Simulation summary

BaBiO2Cl (Cmcm)
functional: PBE
remark: doubtful: it includes the strain energy of another functional's geometry
formation energy from the elements: -1.96 eV per atom

δ-gallium(II) selenide (P6$_3$mc), two-dimensional crystal, 1-layer
functional: r²SCAN+rVV10
remark: doubtful: it includes the strain energy of another functional's geometry
formation energy from the elements: -0.63 eV per atom

rhombohedral ordered GaAl$_{0.5}$In$_{0.5}$O$_3$ (R3)
functional: PBE
formation energy from the elements: -1.99 eV per atom

trigonal LaAl$_2$Ge$_2$ (P$\bar{3}$m1)
functional: vdW-DF-C09
formation energy from the elements: -0.50 eV per atom